Calculated properties

[DFT-r2SCAN] Ti₃C (space group Immm): net spin moment = 0.00 μB per atom
[DFT-r2SCAN] CoHf₂As (space group P2₁/m): net spin moment = 0.00 μB per atom